1. PrClF2 [P21/m, monoclinic], ion: F, by: vacancy, directions: 1: a search for hops corrected in HSE06 (with a learned potential, which alone relaxed some or all structures) HSE06 hybrid-functional diffusion barrier of fluorine vacancies along the easiest route 0.04 eV